DFT results

Compound; Functional; N-H bond length within the adsorbate [Å]
Hf(NH)Cl2 on Hf/N-terminated HfN(100); rev-vdW-DF2; 1.02